HSE06 ΔSCF on r2SCAN+rVV10 geometries gives a surface N atom (bonded to 3 Si; 2.0 Å below the adsorbate-free surface's top heavy atom; one of 3 alike) beside intact adsorbed EtOH on clean β-Si3N4(10-10) surface (coverage 0.76 × 10¹⁴ cm⁻²) (remark: its lab check passed, but had no case like this; a bond of the surface opens) a core-level N 1s binding energy (from the vacuum level of the adsorbate-free surface, calibrated to one measured line) of 403.32 eV and a core-level N 1s binding-energy shift (relative to the substrate's own line) of -0.26 eV. PBEsol ΔSCF on r2SCAN+rVV10 geometries gives an N atom (in C8H25N4Sn; bonded to 2 C and Sn, and to Hf of the surface) of reacted Sn(NMe2)4 (turned into C8H25N4Sn (with H from the slab, on Hf and O)) on hydroxyl-covered monoclinic HfO2(001) with a bridging OH density of 7.6 × 10¹⁴ cm⁻² (coverage 0.95 × 10¹⁴ cm⁻²) (remark: its lab check passed, but had no case like this; other products may be lower) a core-level N 1s binding energy (from the vacuum level of the adsorbate-free surface, calibrated to one measured line) of 403.42 eV. r2SCAN ΔSCF on r2SCAN+rVV10 geometries predicts that an N atom (in a molecule with no bond to the surface; bonded to H, N and C; donating an H bond to O) of intact adsorbed benzotriazole on α-cristobalite SiO2(101) slab terminated by 2.4 Me3SiO and 2.4 OH groups per nm² of surface (coverage 0.61 × 10¹⁴ cm⁻²) (remark: its lab check passed, but had no case like this; one of several forms of this termination) has a core-level N 1s binding energy (from the vacuum level of the adsorbate-free surface, calibrated to one measured line) of 406.01 eV. HSE06 ΔSCF on r2SCAN+rVV10 geometries gives a surface N atom (bonded to 2 H and Si, and to In of the adsorbate; 0.1 Å below the adsorbate-free surface's top heavy atom) beside the adsorbed product of the step N-H* + InMe3 → N-InMe2* + CH4 on NH2- and H-passivated Si(100)-2×1 (one of each per dimer, NH2 lining one side of the row and H the other) (coverage 0.85 × 10¹⁴ cm⁻²) (remark: its lab check passed, but had no case like this; the product may have lower forms) a core-level N 1s binding energy (from the vacuum level of the adsorbate-free surface, calibrated to one measured line) of 403.35 eV.